Calculated properties

1. LaRh2Ge2 in I4/mmm: r²SCAN N_5d(E_F) of La in states/(eV·La atom) 0.68, N_4f(E_F) of La in states/(eV·La atom) 0.083, N_4d(E_F) of Rh in states/(eV·Rh atom) 0.47, N_4s(E_F) of Ge in states/(eV·Ge atom) 0.028, N_4p(E_F) of Ge in states/(eV·Ge atom) 0.25
2. LaPd2SnBi in P4/nmm: r²SCAN N_6p(E_F) of Bi in states/(eV·Bi atom) 0.38
3. LaFe9Al2 in P4/mbm: r²SCAN N_5d(E_F) of La in states/(eV·La atom) 0.70, N_4f(E_F) of La in states/(eV·La atom) 0.085, N_3d(E_F) of Fe in states/(eV·Fe atom) 0.72, N_3p(E_F) of Al in states/(eV·Al atom) 0.29
4. Y4Mg in R-3m: r²SCAN N_4d(E_F) of Y in states/(eV·Y atom) 0.80
5. La2CoIr3Si4 in P-4m2: r²SCAN N_5d(E_F) of La in states/(eV·La atom) 0.48, N_4f(E_F) of La in states/(eV·La atom) 0.075, N_3d(E_F) of Co in states/(eV·Co atom) 0.56, N_5d(E_F) of Ir in states/(eV·Ir atom) 0.26, N_3p(E_F) of Si in states/(eV·Si atom) 0.18
6. Y2IrPtGa4 in Amm2: r²SCAN N_4d(E_F) of Y in states/(eV·Y atom) 0.67, N_5d(E_F) of Ir in states/(eV·Ir atom) 0.48, N_5d(E_F) of Pt in states/(eV·Pt atom) 0.21, N_4s(E_F) of Ga in states/(eV·Ga atom) 0.034, N_4p(E_F) of Ga in states/(eV·Ga atom) 0.33
7. Y4CTeSe2 in P2/m: r²SCAN N_4d(E_F) of Y in states/(eV·Y atom) 0.55, N_2p(E_F) of C in states/(eV·C atom) 0.071, N_5s(E_F) of Te in states/(eV·Te atom) 0.004, N_5p(E_F) of Te in states/(eV·Te atom) 0.078, N_4p(E_F) of Se in states/(eV·Se atom) 0.067
8. Ba4Zn3Si5 in P-6m2: r²SCAN N_5d(E_F) of Ba in states/(eV·Ba atom) 0.47, N_3d(E_F) of Zn in states/(eV·Zn atom) 0.012, N_3p(E_F) of Si in states/(eV·Si atom) 0.38
9. Sr2Bi4Sb in Fmmm: r²SCAN+rVV10 N_4d(E_F) of Sr in states/(eV·Sr atom) 0.26, N_6s(E_F) of Bi in states/(eV·Bi atom) 0.037, N_6p(E_F) of Bi in states/(eV·Bi atom) 0.54, N_5s(E_F) of Sb in states/(eV·Sb atom) 0.057, N_5p(E_F) of Sb in states/(eV·Sb atom) 0.66
10. LaAuGa in P-6m2: r²SCAN N_5d(E_F) of La in states/(eV·La atom) 0.70, N_4f(E_F) of La in states/(eV·La atom) 0.079, N_5d(E_F) of Au in states/(eV·Au atom) 0.038, N_4s(E_F) of Ga in states/(eV·Ga atom) 0.019, N_4p(E_F) of Ga in states/(eV·Ga atom) 0.29
11. Sr2Pt6GaB in R-3m: r²SCAN N_4d(E_F) of Sr in states/(eV·Sr atom) 0.17, N_5d(E_F) of Pt in states/(eV·Pt atom) 0.24, N_4s(E_F) of Ga in states/(eV·Ga atom) 0.031, N_4p(E_F) of Ga in states/(eV·Ga atom) 0.29, N_2p(E_F) of B in states/(eV·B atom) 0.41
12. Sr2Zn4In3Sn in P-4m2: r²SCAN N_4d(E_F) of Sr in states/(eV·Sr atom) 0.37, N_3d(E_F) of Zn in states/(eV·Zn atom) 0.010, N_5s(E_F) of In in states/(eV·In atom) 0.059, N_5p(E_F) of In in states/(eV·In atom) 0.50, N_5s(E_F) of Sn in states/(eV·Sn atom) 0.075, N_5p(E_F) of Sn in states/(eV·Sn atom) 0.38